Calculated properties

1. bare GaAs(110), recoil ejection of Ga from the surface, kick 25° from the outward normal at a random open azimuth to the Ga atom, which has 3 Ga-As bonds to the surface and lies 0.66 Å below the highest atom, 1.35 nm² cell at 0 K, one trajectory after a recoil of 6.752 eV: r2SCAN molecular dynamics magnetization integrated over the atomic spheres of the Ga at 13.66 fs 0.00 Bohr magnetons, magnetization integrated over the atomic spheres of the Ga at 27.91 fs 0.00 Bohr magnetons, magnetization integrated over the atomic spheres of the Ga at 44.15 fs 0.14 Bohr magnetons, magnetization integrated over the atomic spheres of the Ga at 61.7 fs 0.04 Bohr magnetons, magnetization integrated over the atomic spheres of the Ga at 80.5 fs 0.03 Bohr magnetons, magnetization integrated over the atomic spheres of the Ga at 104.86 fs 0.02 Bohr magnetons
2. pristine GaSb(110), recoil ejection of Ga from the surface, single trajectory, Ga bonded to 3 Sb atoms of the slab and 0.77 Å lower than the highest atom, given 5.505 eV of kinetic energy along the outward normal, 1.58 nm² supercell, T = 0 K: r2SCAN molecular dynamics magnetization integrated over the atomic spheres of the Ga at 121.84 fs 0.00 Bohr magnetons, magnetization integrated over the atomic spheres of the Ga at 143.61 fs 0.00 Bohr magnetons, magnetization integrated over the atomic spheres of the Ga at 173.87 fs 0.11 Bohr magnetons, magnetization integrated over the atomic spheres of the Ga at 208.25 fs 0.16 Bohr magnetons